Crystal & Symmetry & System & Method & Remark & Result \\
\hline
Ba3Fe2AlO9 & P-3m1 & - & LDA & - & DOS near E_F (about ±0.4 eV) 0.303 states/eV per atom; spin polarisation near the Fermi level 6.15 %; maximum spin magnetic moment on a single atom 2.708 μB \\
B-V2O5 & C2/c & Pt substitutional on vanadium (Pt_V), 25% Pt & optB88-vdW & doubtful: the moment doesn't fit the electron count, so bands are partly filled on this k-mesh & total spin magnetic moment of the cell 0.792 μB; maximum spin magnetic moment on a single atom 0.228 μB \\
orthorhombic MgSiN2 & Pna21 & Na substituting for Mg, 1 in 8 & HSE06 & - & substitution energy 3.87 eV \\
pyrite-type PbO2 (001) surface & - & 10.8 Å film & r²SCAN & - & surface formation energy 1.11 J/m² \\